Simulation summary

formula; symmetry; experiment; theory; remark; ΔHf [eV per atom]
NiCuSn; P3m1; -; RPBE; doubtful: it includes the strain energy of another functional's geometry; 0.29
AgCuIn2; P3m1; -; DFT-PBEsol; -; 0.15
TaNbMo2; Cmm2, #35; -; DFT (r2SCAN); -; -0.07
PtRhCu2; I-4m2, #119; -; DFT-PBE; -; -0.01
shandite-type Ni3Sn2S2; R-3m, #166; -; DFT (r2SCAN); -; -0.40
HfSiC2; R3m, #160; -; SCAN; -; -0.12
CaZnSbF; P4/nmm, #129; -; DFT (LDA); -; -1.82
CsNa3Cl4; Pm-3m, #221; -; DFT-PBEsol; -; -1.72
Ag3Rh; Pm-3m, #221; -; DFT-PBEsol; -; 0.24
chalcopyrite ZnGeP2; I-42d; formation enthalpy = -96.7 kJ/mol; PET-OMAD-S (machine-learned potential); -; -0.21
WC-type MoN; P-6m2; MoN (phase not stated): formation enthalpy = -70 kJ/mol; DFT (r2SCAN); -; -0.41
ZrPtGe; F-43m, #216; -; DFT-PBE; -; -1.02
WMoSi; R3m; -; DFT-PBEsol; -; 0.14
RuSi; P63/mmc; RuSi (phase not stated): formation enthalpy = -67 kJ/mol, or -0.347 eV/atom (298 K); DFT (r2SCAN); -; -0.40
LiGaGe; P6_3mc, #186; -; PET-OMAD-S (machine-learned potential); -; -0.29
W7Ta; Pm-3, #200; -; DFT-PBEsol; -; 0.10